First-principles data

Within transition-state theory on HSE06-D3(BJ)//r2SCAN+rVV10, the etch step (*O)(*Si)(*SiH)SiH + HCl(g) → (*O)(*SiH)SiHCl + *SiH (HCl breaking the Si-Si back bond; O inserted in one of its back bonds) on silicon (100) surface in the 2×1 reconstruction with one hydrogen atom at each end of every dimer (cell area 1.18 nm²) (remark: r2SCAN+rVV10 missed its lab check on barriers) is found to have a log base 10 of the number of barrier crossings per second per open site from the gas at 25 °C and 1 Torr of -21.2, a log base 10 of the number of barrier crossings per second per open site from the gas at 250 °C and 1 Torr of -10.9, a log base 10 of the number of barrier crossings per second per open site from the gas at 600 °C and 1 Torr of -5.3, a decadic logarithm of the barrier-crossing rate constant in s⁻¹ from the adsorbed state at 25 °C of -15.2 and a decadic logarithm of the barrier-crossing rate constant in s⁻¹ from the adsorbed state at 250 °C of -3.7.
The etch step (*NH)(*O)2SiF + CH3F(g) → (*NH)(*O)SiF2 + *OCH3 (CH3F breaking the Si-O back bond; NH in place of one of the site's O neighbours) on low-cristobalite SiO2(101) carrying 4.9 single silanol (≡Si–OH) sites per nm² (cell area 1.63 nm²) was studied in transition-state theory on rev-vdW-DF2//r2SCAN+rVV10 (remark: r2SCAN+rVV10 missed its lab check on barriers), where its log base 10 of the number of barrier crossings per second per open site from the gas at 25 °C and 1 Torr equals -45.8, its log base 10 of the number of barrier crossings per second per open site from the gas at 250 °C and 1 Torr equals -25.6, its log base 10 of the number of barrier crossings per second per open site from the gas at 600 °C and 1 Torr equals -14.6, its decadic logarithm of the barrier-crossing rate constant in s⁻¹ from the adsorbed state at 25 °C equals -42.1, its decadic logarithm of the barrier-crossing rate constant in s⁻¹ from the adsorbed state at 250 °C equals -19.3 and its decadic logarithm of the barrier-crossing rate constant in s⁻¹ from the adsorbed state at 600 °C equals -7.2.